{"formula": "WMo3Se5Te3", "sg": "Pm", "case": "neutral Se interstitial, 24-atom cell", "xc": "r2SCAN50", "remark": "doubtful: the cell, or its vacuum, may be too small for this result", "theoretical widest gap near the Fermi level [eV]": 2.728, "theoretical gap between filled and empty levels [eV]": 2.728}
{"formula": "(100) InAg2Sr2 surface", "sg": "C2/c", "case": "thickness t = 10.2 Å", "xc": "HSE06 hybrid DFT", "remark": "doubtful: it includes the strain energy of another functional's geometry", "surface energy [J/m2]": 0.54}
{"formula": "Cu3YO4", "sg": "Pm-3n", "case": "neutral interstitial carbon atom (C(i)), 32-site supercell, all Δμ = 0 relative to the elemental phases", "xc": "HSE06 hybrid DFT", "remark": "doubtful: it includes the strain energy of another functional's geometry", "formation energy [eV]": 2.97}
{"formula": "(001) Al2Ni3Co2 surface", "sg": "C2/m", "case": "thickness t = 11.2 Å", "xc": "r2SCAN meta-GGA", "remark": "doubtful: it includes the strain energy of another functional's geometry", "surface energy [J/m2]": 2.62}
{"formula": "(311) Ir2Si surface", "sg": "Fm-3m", "case": "thickness t = 11.8 Å", "xc": "DFT (PBEsol)", "theoretical band gap [eV]": 0.00}
{"formula": "Ga2InScN4", "sg": "C2/m", "xc": "HSE06 hybrid DFT", "theoretical band gap [eV]": 2.70}
{"formula": "(110) Na5Cl4Br surface", "sg": "C2/m", "case": "thickness t = 3.8 Å", "xc": "HSE06 hybrid DFT", "theoretical smallest direct gap [eV]": 5.322}
{"formula": "In4Au2Mg3", "sg": "C2/m", "xc": "MACE-MPA-0 (machine-learned potential)", "remark": "doubtful: it relaxed to a cell whose proportions differ from the given one's by over 8%", "bulk modulus [GPa]": 42}
{"formula": "(10-10) Co3VZr2 surface", "sg": "P6_3/mmc", "case": "thickness t = 8.7 Å", "xc": "r2SCAN meta-GGA", "mean distance to the nearest neighbour [Å]": 2.476, "distance between the film's outermost nuclei [Å]": 7.299, "shortest distance between two atoms [Å]": 2.297}
{"formula": "BiRb6AsS8", "sg": "P-43m", "xc": "r2SCAN meta-GGA", "volume [Å³/atom]": 32.5}
{"formula": "(100) Pt2ZrSi2 surface", "sg": "P4/nmm", "case": "thickness t = 5.8 Å", "xc": "HSE06 hybrid DFT", "remark": "doubtful: it includes the strain energy of another functional's geometry", "surface energy [J/m2]": 1.95}
{"formula": "(010) AgLaCaTe3 surface", "sg": "P2_1/m", "case": "thickness t = 4.3 Å", "xc": "HISS+SOC", "remark": "doubtful: it includes the strain energy of another functional's geometry", "surface energy [J/m2]": 0.47}
{"formula": "(101) Ga3NbTi4 surface", "sg": "I4/mcm", "case": "thickness t = 4.5 Å", "xc": "SevenNet-0 (machine-learned potential)", "surface energy [J/m2]": 1.58}
{"formula": "GaIn4P5", "sg": "I-4m2", "experiment": "Ga0.2In0.8P (alloy, F-43m): band gap 1.54 eV (single crystal, 300 K, direct, absorption)", "xc": "vdW-DF2", "theoretical smallest direct gap [eV]": 0.491}
{"formula": "CdAg2SiSe3Te", "sg": "Cm", "case": "copper at the cadmium position (Cu(Cd)), on 1 of 4 sublattice sites", "xc": "DFT-LDA", "remark": "doubtful: it includes the strain energy of another functional's geometry", "substitution energy [eV]": 0.85}
{"formula": "ZnCdI4", "sg": "P-4m2", "case": "neutral vacancy on the zinc sublattice (V(Zn)), simulation box of 24 atoms", "xc": "DD-PBE0", "theoretical gap between filled and empty levels [eV]": 2.089}